Within DFT-r2SCAN, a Pd3As(1 1 0) slab (space group I-4) is found to have an adsorption energy of whole H2 in r2SCAN of -0.21 eV.
Zr3Na4O8 (space group P4_132) was studied in DFT-HSE06, where its calculated band gap equals 6.30 eV.